Calculated properties

Crystal & Space group & Case & Theory & Remark & ΔE$_{f}$ [eV] \\
\hline
Al$_{8}$Cu$_{4}$Zr & Immm, #71 & neutral Al vacancy defect (12-fold site), 26-atom host supercell, chemical potentials taken from the elemental phases & PBEsol & - & 0.15 \\
Cl$_{6}$Cs$_{2}$CuPd & I4/mmm, #139 & neutral Cl vacancy defect (next to 1 Cu and 1 Pd), 30-atom host supercell, chemical potentials taken from the elemental phases & PET-OMat-S (machine-learned potential) & - & 1.22 \\
Ca$_{2}$GeSe$_{4}$Sn & P2/m, #10 & neutral Li in an interstitial position, 32-atom host supercell, chemical potentials taken from the elemental phases & PET-MAD-S 1.6 (machine-learned potential) & - & -0.71 \\
CoPd7 & Fm-3m & neutral H interstitial, 32-atom cell, Pd-rich & BEEF-vdW & doubtful: it includes the strain energy of another functional's geometry & 0.35 \\
SSeZn$_{2}$ & Cm, #8 & neutral Se vacancy defect (site 2 of 4), 32-atom host supercell, chemical potentials taken from the elemental phases & PBEsol & doubtful: it relaxed to a cell whose proportions differ from the given one's by over 8% & 3.49 \\
AlGa$_{2}$LaMg & I$\bar{4}$m2, #119 & neutral Mg on the Ga site, 25-atom host supercell, chemical potentials taken from the elemental phases & optB86b-vdW & doubtful: it includes the strain energy of another functional's geometry & 1.04 \\
WVS2Se2 & Pm & neutral V-on-W antisite (site 2 of 2), 24-atom cell, from the pure elements & SOGGA & doubtful: it includes the strain energy of another functional's geometry & -0.12 \\
PdPtTi$_{2}$ & Cmmm, #65 & neutral Ti vacancy defect, 32-atom host supercell, chemical potentials taken from the elemental phases & PBEsol & - & 2.13 \\
GeScZn$_{2}$ & P4/mmm, #123 & neutral Ge vacancy defect, 32-atom host supercell, chemical potentials taken from the elemental phases & MS-PBEl & doubtful: it includes the strain energy of another functional's geometry & 1.91 \\
CuH$_3$NCl & I2$_1$3 & neutral N monovacancy (V$_\text{N}$), relative to the pure elements, supercell of 48 atoms & r²SCAN & - & 4.25 \\
C$_{3}$Nb$_{3}$TaW$_{2}$ & P3m1, #156 & neutral Nb on the Ta site, 36-atom host supercell, chemical potentials taken from the elemental phases & HSE06 & doubtful: it includes the strain energy of another functional's geometry & 0.16 \\
CaLa$_{3}$Te$_{4}$ & Cmmm, #65 & neutral Te vacancy defect (next to 2 Ca and 4 La), 32-atom host supercell, chemical potentials taken from the elemental phases & r²SCAN+D4+SOC & doubtful: it includes the strain energy of another functional's geometry & 4.59 \\